DFT results

Crystal & System & Theory & Remark & Result \\
\hline
single Ti atom adsorbed on free-standing monolayer 2H-WS$_{2}$ under −2% biaxial strain & - & rev-vdW-DF2 & the same atoms are lower as another defect; not checked against measurements & binding energy of the free neutral atom to the sheet (positive if bound) 2.19 eV \\
Br-adsorbed Nb(110) (θ = 9.8 Br/nm², initially adsorbate-free surface) & reaction Br(g) → Br(surface), 0.92 nm² surface cell & rev-vdW-DF2//r2SCAN+rVV10 & r2SCAN+rVV10 missed its lab check & mean ΔE$_{rxn}$ from zero up to this coverage -3.78 eV \\